Crystal & Case & Method & Remark & Result \\
\hline
amorphous InGaZnO4 (cooled at 270 K/ps) & O atom (bonded to 3 In and 1 Zn; 3.53 Å from the defect) at interstitial H (charge +1; as a hydroxyl; nearest metals In at 2.5 Å, Zn at 2.5 Å, Zn at 2.7 Å, Zn at 2.7 Å and In at 2.7 Å) & r2SCAN & not checked against measurements; a learned potential made the glass; without the cell's charged background, about 0.2 eV higher per unit of positive charge; with the core hole its sign may differ & ΔE_B(O 1s, initial state) with respect to the pristine-film O average 0.62 eV; defect-induced initial-state shift in the O 1s binding energy of the same atom 0.19 eV \\
the gas-phase dissociative ionization e⁻ + NbOBr2 → NbOBr⁺ + Br + 2 e⁻ & - & B2GP-PLYP-D3(BJ)//ωB97X-D3(BJ) & not checked against measurements & thermodynamic threshold (T = 0 K) 11.97 eV \\
vacancy-compensated Si-doped Al0.75Sc0.25N in the layered hexagonal phase, kept flat, with 6.25% Si and 2.08% vacancies per cation site & zero external stress, random alloy modelled by one Al32Sc12Si3N48 SQS & r2SCAN+rVV10 & - & effective coordination number of N 4.3; mean bond length of nitrogen atoms 1.973 Å \\
an adlayer of CoCp on Si-terminated CoSi2(111) & 1.12 nm² cell & RPBE//rev-vdW-DF2 & not checked against measurements & adsorbate formation energy averaged over the layer, 0.9 nm⁻², with chemical potentials set by Co(s), CH4(g) and H2(g) 5.32 eV; adsorbate formation energy averaged over the layer, 1.8 nm⁻², with chemical potentials set by Co(s), CH4(g) and H2(g) 5.52 eV; adsorbate formation energy averaged over the layer, 2.7 nm⁻², with chemical potentials set by Co(s), CH4(g) and H2(g) 5.68 eV; adsorbate formation energy averaged over the layer, 3.6 nm⁻², with chemical potentials set by Co(s), CH4(g) and H2(g) 6.55 eV \\